transition-state theory on optB88-vdW//r²SCAN+rVV10 gives the reaction [CH3O3S]* + Mo(CO)6 → [CH3O3S]Mo(CO)5* + CO at a full inhibitor layer of methanesulfonic acid (bound by MeSO3H + OH* → CH3SO3* + H2O; 3.4 per nm²), less one molecule per cell, on a-SiO2 with an OH site density of 4.1 sites/nm² (A = 1.45 nm², P = 10 Pa) (remark: not checked against measurements; one patch of a glass that a learned potential made; the slab has a lower form; with estimated vibrations) a log10 of the first-order rate constant for reaction of the adsorbed species, in s⁻¹, at 250 °C of -2.5.
HSE06-D3(BJ)//r²SCAN+rVV10 gives the reaction AsH2* → AsH* + H* (decomposition of an adsorbed fragment; the group's H moves to a surface Si atom that is two bonds from its site, and its As atom bonds to a surface Si atom that is two bonds from its site) at the two atoms of one dimer (Si-AsH2 and Si-H) on otherwise clean Si(001)-2×1 (2.36 nm² cell) (remark: not checked against measurements; a bare dimer is flat rather than buckled in some state; its electronic state is in doubt) a reaction energy of -0.58 eV.
r²SCAN+rVV10 predicts that Ce-substituted Pbca Hf0.5Zr0.5O2 (antipolar orthorhombic), Ce/(all cations) = 6.25% (polar-phase (001) in-plane lattice, ε_∥ = +1%, this phase in its lowest-energy epitaxial orientation, single quasirandom Hf15Zr15Ce2O64 supercell) (remark: not checked against measurements) has a shortest edge length of the pseudo-cubic unit cell of 5.004 Å, a pseudocubic lattice parameter b_pc, with a_pc ≤ b_pc ≤ c_pc of 5.117 Å and a pseudocubic long-axis length of 5.323 Å.
HSE06 on r²SCAN geometries predicts that an O atom (bonded to 1 In, 1 Ga and 2 Zn at 1.90 to 2.30 Å) in a-InGaZnO4 obtained at a quenching rate of 3 K ps⁻¹ (undefected host, quenched structure no. 3) (remark: such values missed their lab check; a learned potential made the glass) has an electric quadrupole coupling constant C_Q of the O-17 nucleus of -3.35 MHz.
HSE06 gives a H interstitial in 3C-SiC (F-43m, cubic) a (−/+) CTL above the VBM of 1.75 eV and a (−/+) CTL below the CBM of 0.47 eV.
ωB97M-V//ωB97X-D3(BJ) gives removal of a neutral NH3 fragment from ZnCl2(NH3)⁺ in vacuum to leave ZnCl2⁺ (remark: not checked against measurements) an E_diss at 0 K of 2.67 eV.
HISS gives O-vacancy defect in an a-Ga-Zn-O film composition of Ga:Zn = 1:2 (atomic) (average of all samples) (remark: a learned potential made the glass; not checked against measurements) a macroscopic migration barrier, highest saddle on the easiest long-range path minus deepest-site energy, q = +2 of 1.65 eV.
scalar-relativistic CCSD(T) predicts that an isolated pair of neutral Sc and Re atoms (lowest electronic state found, head-on collision, by centre-of-mass energy) (remark: not checked against measurements; lacks spin-orbit coupling, which matters here) has a closest-approach distance at 10 eV of 1.476 Å, a closest-approach distance at 30 eV of 1.290 Å and a closest-approach distance at 100 eV of 1.055 Å.
ωB97M-V//ωB97X-D3(BJ) gives the gas-phase I-loss channel [SiCl2I]⁺ → [SiCl2]⁺ + I (remark: not checked against measurements) an E_diss at 0 K of 3.27 eV.
HSE06 gives Al_ad on free-standing ML GaSe (remark: such sites, shapes and spins missed their lab check) a total spin magnetization for charge state -1 of 0.0 Bohr magnetons, a minimum Al–Se distance for defect charge -1 of 2.64 Å, an out-of-plane height of Al above the monolayer's outer atomic plane in the -1 charge state of 1.98 Å and a q_Bader(Al), charge state -1 of 0.78 e.
r²SCAN+rVV10 with HSE06 band edges predicts that Br on the S site in 2H-MoS2 (remark: this method missed its lab check) has a (0/+) CTL above the VBM of 1.01 eV and a (0/+) CTL below the CBM of 0.47 eV.
rev-vdW-DF2 predicts that Al(CH3CH(CH2)CH3)Cl adsorbed on Al-terminated RuAl(100) has an adsorbate net charge from Bader charge analysis of 0.23 e, a Δφ on adsorption at 1.07 nm² per adsorbate of 0.13 eV and a largest harmonic frequency of the adsorbed species of 2997 1/cm.